DFT results

B2GP-PLYP-D3(BJ)//ωB97X-D3(BJ) predicts that the gas-phase dissociative electron attachment e⁻ + SeMe(OSiMe3) → SeMe⁻ + OSiMe3 (remark: not checked against measurements) has a thermodynamic threshold energy at 0 K of 1.18 eV.
optB88-vdW//rev-vdW-DF2 predicts that the reaction Ta(N(CH3)2)5(NH3)* → Ta(N(CH3)2)5(NH2)* + H* on N-terminated ε-TaN(10-11) (remark: the same calculation in rev-vdW-DF2 missed its lab check; further bonds break past the saddle) has an ETS − EIS, with the adsorbed reactant as initial state of 0.88 eV.
HSE predicts that As on O's site in monoclinic ZrO2 [P21/c] (on the O site with 4 Zr neighbours at a mean 2.21 Å, net spin 0 μB at charge +3 and 1 μB at charge +2, in a metastable form at charge +2) (remark: it has rearranged away from the named sites; one charge is never the lowest (negative U); such values missed their lab check) has a structural relaxation energy of the q = +3 state from the atomic positions of the q = +2 state of 0.90 eV, a dimensionless Huang–Rhys coupling constant S for the defect relaxing in charge state +3 from its charge +2 geometry of 19, an effective phonon energy at charge +3, +3/+2 configuration coordinate of 41 meV and an effective phonon energy at charge +2, +3/+2 configuration coordinate of 38 meV.
rev-vdW-DF2 gives CH₂OH adsorbed on O-precovered Ru(0001) with 11.8 O atoms per nm² (surface cell area 1.02 nm²) a q_ads (Bader) of 0.08 e, an adsorbate-induced work function change of -0.26 eV and a highest harmonic wavenumber of the adsorbate of 3548 1/cm.
transition-state theory on r2SCAN+rVV10 gives the reaction H2(g) + Cl* → H* + HCl(g) (exchange with a surface group; the molecule's H atom bonds to the surface group's Cl atom, and the rest of the molecule stays on the surface) at a surface Ga atom on otherwise clean GaAs(111)A-2×2 (a neighbouring As bears H, 1.66 nm² cell) (remark: not checked against measurements; the products lie above the transition state) a base-10 logarithm of the per-site rate (s⁻¹, per free site) of barrier crossing from the gas at 1 Torr and 400 °C of -1.3, a base-10 logarithm of the per-site rate (s⁻¹, per free site) of barrier crossing from the gas at 1 Torr and 550 °C of 0.0 and a base-10 logarithm of the per-site rate (s⁻¹, per free site) of barrier crossing from the gas at 1 Torr and 700 °C of 0.9.
HSE06 on r2SCAN geometries gives an O atom (bonded to 4 In; 3.92 Å from the defect) at an O vacancy holding one H (charge +1; as H on metal; the missing O was bonded to 4 In; nearest metals In at 2.0 Å, In at 2.3 Å, In at 2.4 Å, In at 2.8 Å and In at 4.0 Å) in amorphous form of In₂O₃ (remark: such values missed their lab check; a learned potential made the glass) a NQCC C_Q for ¹⁷O of -4.49 MHz.
r2SCAN+rVV10 gives the reaction O-H* + O-SnI3* → (O)2SnI2* + HI (later ligand exchange; following O-H* + SnI4 → O-SnI3* + HI; the grafted Sn is bonded to one O and one OH of the surface) on hydroxylated rutile SnO2(110), with 4.7 terminal OH and 4.7 bridging OH per nm² (1.29 nm² cell) (remark: sensitive to the slab's thickness; the saddle may be that of another motion) an E_ZPE(TS) − E_ZPE(initial state) of -0.13 eV.
r²SCAN gives an O atom (bonded to 3 Ga at 1.83 to 1.92 Å) in amorphous gallium zinc oxide with an atomic Ga:Zn ratio of 1:1 (defect-free, melt-quenched sample 8) (remark: such values missed their lab check; a learned potential made the glass) a NQCC C_Q for ¹⁷O of 5.15 MHz and an electric-field-gradient (EFG) asymmetry η of 0.05.
r2SCAN+rVV10 predicts that the gold interstitial in stibnite Sb₂S₃ [Pnma] has a net atomic charge of Au from Bader analysis, defect charge state +3 of 0.27 e, a net atomic charge of Au from Bader analysis, defect charge state +1 of 0.11 e and a net atomic charge of Au from Bader analysis, defect charge state -1 of -0.23 e.
LAK on r2SCAN geometries predicts that an O atom (bonded to 1 In and 2 Ga; 3.22 Å from the defect) at an O vacancy holding one H (charge -1; as H on metal; the missing O was bonded to 1 In, 1 Ga and 1 Zn; nearest metals Ga at 1.5 Å, In at 1.8 Å, Zn at 2.3 Å, In at 3.4 Å and Ga at 3.6 Å) in amorphous indium gallium zinc oxide with an atomic ratio of In:Ga:Zn = 1:4:1 (remark: such values missed their lab check; a learned potential made the glass; metals trap two of the electrons, and in HSE06 such forms are almost never as stable as charge +1) has a NQCC C_Q for ¹⁷O of 5.99 MHz.
PW6B95-D3(BJ)//ωB97X-D3(BJ) predicts that the oxidative addition Pt(PF₃)₃(g) + CH₄(g) → PtH(CH₃)(PF₃)₃(g) (remark: the same calculation in ωB97M-V missed its lab check on transition metals' reaction enthalpies; the path may end in a higher isomer of the product) has a 298 K reaction enthalpy of 88.2 kJ mol⁻¹.
harmonic transition-state theory on optB88-vdW//rev-vdW-DF2 gives the reaction Ir(EtCp)(chd)* → Ir(cyclo[CH2CHCHCHCHCH])(EtCp)* + H* on Ir(211) precovered with 1.6 (EtCp) per nm² (1.82 nm² cell, chd: 1,3-cyclohexadiene) (remark: the same calculation in rev-vdW-DF2 missed its lab check on clean surfaces' barriers; an adsorbate's ring lies on the surface, and has nearly left its metal; may be too fast, as any rise to the separated fragments isn't counted) a log10 of the forward rate constant in s⁻¹ at 200 °C of 9.1, a log10 of the forward rate constant in s⁻¹ at 300 °C of 9.8 and a log10 of the forward rate constant in s⁻¹ at 400 °C of 10.3.